## isolated Cu adatom on Cu(110) biaxially compressed by 3%
transition-state theory on PBEsol with r2SCAN+rVV10's prefactor results
remark: not checked against measurements; the prefactor is assumed, and may be tenfold off
rate per path of hopping in the easiest direction (25 °C): 1.7e+08 s⁻¹
rate per path of hopping in the easiest direction (100 °C): 1.3e+09 s⁻¹
rate per path of hopping in the easiest direction (250 °C): 1.3e+10 s⁻¹
rate per path of hopping in the easiest direction (400 °C): 4.7e+10 s⁻¹